First-principles data

## Cd3MgSSe3 (Pm, no. 6)
DFT-r2SCAN results
formation enthalpy: -0.95 eV per atom

## Mg2Zn2Al (P4/mbm), (100) surface, 9.9 Å film
HSEsol results
calculated E_gap: 0.00 eV

## (100)-oriented MgCs2Cl4 surface (I4/mmm, no. 139), 5.1 Å thick
DFT-PBEsol results
E_vac − E_CBM: 1.38 eV

## SrPt5Sb (P-1), neutral Sb vacancy, 42-atom cell, from the pure elements
DFT-HSE06 results
remark: doubtful: it includes the strain energy of another functional's geometry
E_form: 3.47 eV

## Cu2CaSb2O4Se2 (I4/mmm, no. 139), neutral Cu on the Sb site, calculated in a cell of 44 atoms
r2SCAN+D3(BJ)-ATM results
density of states within about 0.4 eV of the Fermi energy: 0.369 states/eV per atom

## Sn2Ti6O (P-3m1, no. 164)
DFT-r2SCAN results
cell volume per atom: 16.0 Å^3/atom

## Zr6NO (R32, no. 155), C substitutional on O, 1 out of 4
DFT-r2SCAN results
density of states within about 0.4 eV of the Fermi energy: 0.682 states/eV per atom

## AgH4WNS4 (I-4)
mBJ results
median optical transition energy E_med: 5.236 eV

## CdMg3SeTe3 (Amm2, no. 38)
DFT-r2SCAN results
mh* (harmonic average over directions): 0.423 m₀
G_Hill: 14.48 GPa
Hill Young's modulus EH: 38.86 GPa
ΔH_mix relative to Cd4SeTe3 (Amm2) and Mg4SeTe3 (Amm2): 9.368 meV atom⁻¹
isotropic Poisson ratio (VRH): 0.341
aggregate compressional wave velocity VP: 3.799 km s⁻¹

## Bi5AuCa8 (I-4, no. 82), neutral C interstitial, calculated in a cell of 28 atoms
AK13 results
remark: doubtful
calculated width of the largest electronic gap close to EF: 0.519 eV

## (110)-oriented cubic BAs surface (F-43m, no. 216), 16.9 Å thick
PET-OMAD-S (machine-learned potential) results
surface energy: 1.62 J m-2

## (110)-oriented La2AsSe surface (P4/mmm, no. 123), 6.1 Å thick
DFT-r2SCAN results
work function Φ: 2.65 eV

## SrCuCrS3 (P21/m)
PBEsol+U results
max. atomic spin moment ms: 3.334 μB

## InPt2Ba5 (Fmmm, no. 69), neutral In-site vacancy, calculated in a cell of 32 atoms
DFT-r2SCAN results
density of states within about 0.4 eV of the Fermi energy: 0.790 states/eV per atom

## SnPbZn2Rb4 (Amm2, no. 38), neutral Pb on the Zn site, calculated in a cell of 32 atoms
PBE0 results
remark: doubtful
calculated width of the largest electronic gap close to EF: 0.991 eV
calculated electronic gap between occupied and empty levels: 0.991 eV
total spin moment per cell: 2 μB

## Co6BSi2 (P-62m, no. 189), neutral Co on the Si site, calculated in a cell of 27 atoms
PBEsol+DMFT results
largest lasting magnetic moment of any d shell in the paramagnetic regime: 0.574 μB
maximum instantaneous local moment of a d shell: 1.546 μB